Calculated properties

| Formula | Case | Method | Remark | Br 3d5/2 XPS binding energy referred to the vacuum level of the surface before adsorption and calibrated to a single measured peak [eV] |
|---|---|---|---|---|
| pristine anatase TiO2(101) | Br atom (bonded to Ti of the surface; accepting an H bond from O) of reacted HBr (split into Br (on Ti) and H (on O)), surface coverage 0.86 nm⁻² | HSE06 ΔSCF on r²SCAN+rVV10 geometries | its lab check passed, but had no case like this; other products may be lower | 73.63 |